DFT results

Crystal, Symmetry, Functional, Minimum optical phonon frequency ω_min at the Γ point (imaginary modes negative) [cm⁻¹]
Zr10AlPb6Sn, P-31m, MACE-MPA-0 (machine-learned potential), 53.35
AuCuSbBi, P3m1, PET-OMat-S (machine-learned potential), 53.55